Computed values

Formula, System, Theory, Remark, Result
isolated system of one neutral potassium atom and one neutral tellurium atom, "head-on approach along the lowest potential curve found, at the stated c.m. energy", scalar-relativistic Hartree-Fock, not checked against measurements, classical turning point at 1 eV 2.356 Å; classical turning point at 3 eV 2.164 Å; classical turning point at 10 eV 1.844 Å; classical turning point at 30 eV 1.502 Å; classical turning point at 100 eV 1.167 Å; classical turning point at 300 eV 0.866 Å
isolated system of one neutral strontium atom and one neutral barium atom, "head-on approach along the lowest potential curve found, at the stated c.m. energy", scalar-relativistic ωB97M-V, not checked against measurements, classical turning point at 1000 eV 0.705 Å; classical turning point at 3000 eV 0.4992 Å
isolated system of one neutral vanadium atom and one neutral tantalum atom, "head-on approach along the lowest potential curve found, at the stated c.m. energy", scalar-relativistic MP2, "not checked against measurements; lacks spin-orbit coupling, which matters here; less sure, as one determinant describes the pair poorly; far from CCSD(T), as second order isn't enough", classical turning point at 1 eV 1.453 Å; classical turning point at 3 eV 1.425 Å
isolated system of one neutral silver atom and one neutral tantalum atom, "head-on approach along the lowest potential curve found, at the stated c.m. energy", scalar-relativistic PBE0, not checked against measurements, classical turning point at 300 eV 0.957 Å; classical turning point at 1000 eV 0.726 Å; classical turning point at 3000 eV 0.534 Å